Simulation summary

Compound	Symmetry	Theory	Result	measured
Ni2PdTiO6	R3	hybrid DFT (HSE06)	electronic permittivity 7.30; refractive index 2.70; birefringence 0.010; reflectance below the gap 0.211; electronic polarisability 16.4 Å³ per formula unit	-
B2 Ba2 Mg1 O6	R-3m	hybrid DFT (HSE06)	electronic permittivity 3.18; refractive index 1.78; birefringence 0.111; reflectance below the gap 0.079; electronic polarisability 13.8 Å³ per formula unit	-
rubidium hexafluorosilicate (Rb2SiF6)	Fm-3m	hybrid DFT (HSE06)	electronic permittivity 1.86; refractive index 1.36; birefringence 0.000; reflectance below the gap 0.024; electronic polarisability 7.90 Å³ per formula unit	refractive index = 1.3534 (at 589 nm)
triclinic perovskite bismuth nickelate	-	r2SCAN+U and PBEsol+U	electronic permittivity 8.72; ionic permittivity 17.2; refractive index 2.95; birefringence 0.241; reflectance below the gap 0.244; electronic polarisability 10.2 Å³ per formula unit	-
In1 O4 W1	P21/c	r2SCAN+U and HSE06	electronic permittivity 6.83; ionic permittivity 31.3; refractive index 2.61; birefringence 0.439; reflectance below the gap 0.199; electronic polarisability 11.5 Å³ per formula unit	-
Er3 Ga1 Ni1 S7	P63	r2SCAN and HSE06	electronic permittivity 6.59; ionic permittivity 8.36; refractive index 2.57; birefringence 0.061; reflectance below the gap 0.193; electronic polarisability 37.0 Å³ per formula unit	-
C4H10Cl2FeN2	C2/c	r2SCAN+rVV10 and HSE06	electronic permittivity 2.67; ionic permittivity 1.38; refractive index 1.63; birefringence 0.063; reflectance below the gap 0.058; electronic polarisability 16.3 Å³ per formula unit	-
Y2Te4O11	C2/c	DFT (r2SCAN)	electronic permittivity 4.38; ionic permittivity 17.7; refractive index 2.09; birefringence 0.284; reflectance below the gap 0.125; electronic polarisability 31.3 Å³ per formula unit	-
Ba2 S3 Sr1	P-3m1	hybrid DFT (HSE06)	electronic permittivity 4.28; refractive index 2.07; birefringence 0.004; reflectance below the gap 0.121; electronic polarisability 23.0 Å³ per formula unit	-
magnesium sulfide (MgS)	P63mc	DFT (r2SCAN)	electronic permittivity 3.76; ionic permittivity 2.51; refractive index 1.94; birefringence 0.007; reflectance below the gap 0.102; electronic polarisability 5.19 Å³ per formula unit	MgS (B1, Fm-3m): refractive index = 2.271 (at 589 nm); MgS (rock-salt, Fm-3m): electronic permittivity = 5.11
chalcopyrite BeGeP2	-	hybrid DFT (HSE06)	electronic permittivity 9.09; refractive index 3.02; birefringence 0.004; reflectance below the gap 0.252; electronic polarisability 12.2 Å³ per formula unit	-
saltonseaite (K3NaMnCl6)	-	hybrid DFT (HSE06)	electronic permittivity 2.54; refractive index 1.59; birefringence 0.000; reflectance below the gap 0.052; electronic polarisability 22.9 Å³ per formula unit	-